Calculated properties

Task: estimate the HSE06 + one-dimensional multiphonon theory result for a P substitutional on O (P$_\text{O}$) in m-hafnium oxide (3-fold Hf-coordinated O site, mean distance 2.08 Å, total magnetic moment 0 μB for q = +3 and 1 μB for q = +2, metastable configuration for q = +3) (remark: it has rearranged away from the named sites; one charge is never the lowest (negative U); one vibration describes it poorly; other routes probably dominate; depends on where the coupling is taken; such values missed their lab check badly, and real capture can be far faster).
Answer: direct multiphonon capture cross-section at 300 K (electron capture at charge +3) 1.1e-17 cm², direct multiphonon capture cross-section at 150 K (electron capture at charge +3) 1.2e-17 cm², direct multiphonon capture cross-section at 450 K (electron capture at charge +3) 1.9e-17 cm², direct multiphonon capture coefficient at 300 K (electron capture at charge +3) 9.9e-11 cm³/s and activation energy of the capture cross-section near 300 K (electron capture at charge +3) 0.02 eV

Task: estimate the HSE06 + one-dimensional multiphonon theory result for an Au substitutional on Si (Au$_\text{Si}$) in 4H-silicon carbide (Si(h) site, total magnetization 2 μ_B (q = +1) and 3 μ_B (q = 0)) (remark: from an extrapolated curve; such values missed their lab check badly, and real capture can be far faster).
Answer: direct multiphonon capture cross-section at 300 K (hole capture at charge 0) 1.8e-15 cm², direct multiphonon capture cross-section at 150 K (hole capture at charge 0) 2.3e-15 cm², direct multiphonon capture cross-section at 450 K (hole capture at charge 0) 1.8e-15 cm², direct multiphonon capture coefficient at 300 K (hole capture at charge 0) 1.6e-08 cm³/s and activation energy of the capture cross-section near 300 K (hole capture at charge 0) 0.00 eV

Q: What does HISS + one-dimensional multiphonon theory with HSE06 coupling give for Pt in an interstitial position (Pt$_\text{i}$) in beta-silicon nitride (net magnetization 1 μB (q = -1), 0 μB (q = -2)) (remark: one charge is never the lowest (negative U); such values missed their lab check badly, and real capture can be far faster)?
A: The direct multiphonon capture cross-section at 300 K (electron capture at charge -1) is 4.6e-20 cm².

Q: What does HISS + one-dimensional multiphonon theory with HSE06 coupling give for an O–H defect pair (O$_\text{i}$–H$_\text{i}$) in IGZO [P2/m, #10] (no cation disorder, net spin moment per supercell 1 μB in charge state 0 and 0 μB in charge state -1) (remark: one charge is never the lowest (negative U); the carrier changes its orbital on the way; one vibration describes it poorly; such values missed their lab check badly, and real capture can be far faster)?
A: The direct multiphonon capture cross-section at 300 K (electron capture at charge 0) is 1.5e-15 cm².

Task: estimate the HSE06 + one-dimensional multiphonon theory result for Cu on Ga's site in wurtzite GaN [P63mc] (net spin 3 μB at charge +1 and 2 μB at charge 0) (remark: near or past the s-wave limit, so it only shows fast capture; such values missed their lab check badly, and real capture can be far faster).
Answer: direct multiphonon capture cross-section at 300 K (hole capture at charge 0) 1e-14 cm², direct multiphonon capture cross-section at 150 K (hole capture at charge 0) 1.6e-14 cm², direct multiphonon capture cross-section at 450 K (hole capture at charge 0) 7.5e-15 cm², direct multiphonon capture coefficient at 300 K (hole capture at charge 0) 1e-07 cm³/s and activation energy of the capture cross-section near 300 K (hole capture at charge 0) -0.02 eV